Simulation summary

When Cs1 Na2 Sb1 Se4 [I$\bar{4}$2m] is calculated with SCAN+rVV10, the atomic volume is 32.9 Å³ per atom.